Formula	Space group	System	Theory	Remark	Result
Fe5Co3B8	Pm	-	HSE06	-	average DOS within approximately ±0.4 eV of the Fermi level 0.247 states/eV per atom; spin polarization P close to the Fermi level -21.46 %; maximum local spin moment 2.639 μB
Al2Pt9Mg	P4/mmm, #123	Al-site Cd, on 1 of 8 sublattice sites	r2SCAN+SOC	-	average DOS within approximately ±0.4 eV of the Fermi level 0.653 states/eV per atom
CrTi2ZrN4	R3m	-	r²SCAN	without LO-TO splitting	ω_max(Γ) 624 cm-1
Al2NiNb(100) surface	I-4m2, #119	film 3.8 angstroms in thickness	MS1	doubtful: it includes the strain energy of another functional's geometry	γ_surf 1.8 J m⁻²
Sc3PTe(010) surface	P2_1/m, #11	film 3.9 angstroms in thickness	PET-MAD-S 1.6 (machine-learned potential)	-	γ_surf 1.1 J m⁻²
SnSc4C2Se	P-6m2, #187	neutral Se antisite on the Sn site, cell size N_atoms = 32	r²SCAN	-	average DOS within approximately ±0.4 eV of the Fermi level 0.191 states/eV per atom
La2Mg3Sr	P4/mmm, #123	-	HSE06	-	calculated band gap E_g 0.0 eV
CoCuSn2	P-3m1	-	r²SCAN	-	ΔH_f 0.1 eV atom⁻¹
ZrHfSe3Te	C2/m, #12	neutral vacancy on the Se sublattice (next to 2 Hf and 1 Zr), 36 atoms per supercell, pure elements as reference	PBEsol	doubtful: it includes the strain energy of another functional's geometry	ΔE_f 2.8 eV
AlCuLaSi2(100) surface	I-4m2, #119	film 8.1 angstroms in thickness	HSE06	-	calculated band gap E_g 0.0 eV
TbAu2Si2	I4/mmm	(100) surface, 6.4 Å film	HSE06	doubtful: it includes the strain energy of another functional's geometry	γ_surf 0.5 J m⁻²
AuPt5	P4/mmm, #123	Pt-site Ga (site 3 of 3), on 1 of 20 sublattice sites	PBEsol	-	substitution energy -1.8 eV
Na2UO4	Pbam	-	HSE06	-	calculated maximum bandgap in the neighbourhood of the Fermi energy 3.894 eV; calculated occupied-unoccupied gap 3.894 eV
In3RhMg2	Pmma, #51	-	HSE06	-	average DOS within approximately ±0.4 eV of the Fermi level 0.276 states/eV per atom
NaO2Br	P2_1/c, #14	neutral vacancy on the Br sublattice, cell size N_atoms = 32	DD-r2SCANH	-	calculated occupied-unoccupied gap 0.000 eV
AlGaIn2As4	P3m1, #156	Al-site Zn, on 1 of 4 sublattice sites	r²SCAN	-	substitution energy 1.1 eV